First-principles data

Compound, System, Theory, Remark, Result
clean NiSi(010) surface (indexed in Pnma with b as the shortest axis), "surface Ni atom (bonded to 5 Si, and to Ta of the adsorbate; level with the adsorbate-free surface's top heavy atom) beside intact adsorbed TaCl5, coverage 0.89 per nm²", r²SCAN ΔSCF on r²SCAN+rVV10 geometries, "its lab check passed, but had no case like this; the thin slab distorts; the surface is metastable, as it has a lower form; its calibration, in a metal, may not carry over; at best metastable, as a reacted form is lower", Fermi-referenced Ni 2p3/2 XPS binding energy calibrated to a single measured peak 853.61 eV
bare NiAl(110), "surface Ni atom (bonded to 6 Al and 4 Ni, and to 2 C of the adsorbate; 0.1 Å above the adsorbate-free surface's top heavy atom; one of 2 alike) beside intact adsorbed C2H2, coverage 1.08 per nm²", r²SCAN ΔSCF on r²SCAN+rVV10 geometries, "its lab check passed, but had no case like this", "Fermi-referenced Ni 2p3/2 XPS binding energy calibrated to a single measured peak 852.56 eV; Ni 2p3/2 BE shift from the substrate signal -0.32 eV; initial-state component of the Ni 2p3/2 binding energy shift with respect to the substrate line -0.19 eV; Ni 2p3/2 XPS shift due to final-state effects, measured from the substrate's own peak -0.13 eV"